Within r2SCAN+D3(BJ), In₂TeSe (P6̄m2, No. 187) is found to have a lattice constant a of 4.174 Å and a lattice constant c of 17.32 Å.